Computed values

We ran HSE06@PBE on Hf₂N₂S [P6₃/mmc, No. 194] and found that its calculated smallest direct gap is 2.963 eV.

We ran r2SCANh on ordered Mg₀.₂₅Hg₀.₇₅Se [Pm, No. 6] and found that its calculated smallest direct gap is 0.648 eV.